{"formula": "cesium potassium tin arsenide (CsKSn2As2)", "sg": "P3m1", "xc": "PBEsol", "heat of formation [eV/atom]": -0.39}
{"formula": "hafnium titanium nickel germanide (HfTiNi2Ge4)", "sg": "P4mm", "xc": "LDA", "remark": "doubtful: it includes the strain energy of another functional's geometry", "heat of formation [eV/atom]": -0.56}
{"formula": "Ge2O3", "sg": "R-3", "xc": "r²SCAN+rVV10", "remark": "doubtful: it includes the strain energy of another functional's geometry", "heat of formation [eV/atom]": -1.64}
{"formula": "Sr2CuTeO6", "sg": "I4/m", "xc": "LDA", "remark": "doubtful: it includes the strain energy of another functional's geometry", "heat of formation [eV/atom]": -2.18}
{"formula": "LaNi2GeSb", "sg": "P4/nmm", "xc": "OFR2", "remark": "doubtful: it includes the strain energy of another functional's geometry", "heat of formation [eV/atom]": -0.77}
{"formula": "rubidium copper bismuth antimonide (Rb5CuBiSb)", "sg": "R3m", "xc": "SevenNet-l3i5 (machine-learned potential)", "heat of formation [eV/atom]": -0.31}
{"formula": "Sc2Cd intermetallic", "sg": "I4/mmm", "xc": "PBEsol", "heat of formation [eV/atom]": -0.20}
{"formula": "CoPt3", "sg": "Pmmn", "xc": "OFR2", "remark": "doubtful: it includes the strain energy of another functional's geometry", "heat of formation [eV/atom]": 0.00}
{"formula": "Mg2Cd3SeSTe3", "sg": "C2221", "xc": "HSE06", "remark": "doubtful: it includes the strain energy of another functional's geometry", "heat of formation [eV/atom]": -0.81}
{"formula": "MgZn2HgS4", "sg": "I-4", "xc": "PET-MAD-S 1.6+D3(BJ) (machine-learned potential)", "heat of formation [eV/atom]": -1.02}
{"formula": "CuZnGa2 intermetallic", "sg": "Cmcm", "xc": "HSE06", "heat of formation [eV/atom]": -0.02}
{"formula": "potassium calcium chloride (K2CaCl4)", "sg": "I4/mmm", "xc": "LDA", "remark": "doubtful: it includes the strain energy of another functional's geometry", "heat of formation [eV/atom]": -2.28}